Calculated properties

1. clean (0001) surface of ruthenium, reaction Ru(dmbd)(CO)3 → Ru(dmbd)(CO)2* + CO* (Ru(dmbd)(CO)3 = tricarbonyl(2,3-dimethylbutadiene)ruthenium) at a full inhibitor layer of butylphosphonic acid (bound by BuPO3H2 → PC4H10O3* + ½ H2; 5.7 per nm²), 1.57 nm² cell, gas at 10 Pa: transition-state theory on r2SCAN+rVV10 (remark: not checked against measurements; a surface atom is drawn up, over an unknown barrier; from a constrained structure, not a true saddle; includes a rearrangement of the surface; other bonds change too; the final products' energy is unknown; the reference layer relaxed to a lower form; the top may be a constrained point on the way into the layer; with estimated vibrations) log10 of the net rate per site in s⁻¹, ignoring competing reactions (150 °C) -71.8, log10 of the net rate per site in s⁻¹, ignoring competing reactions (250 °C) -58.6, log10 of the net rate per site in s⁻¹, ignoring competing reactions (350 °C) -49.6
2. formation of the MoOBr⁺/O⁻ ion pair in electron collisions with free MoO₂Br molecules: B2GP-PLYP-D3(BJ)//ωB97X-D3(BJ) (remark: not checked against measurements) thermochemical threshold energy at 0 K 13.20 eV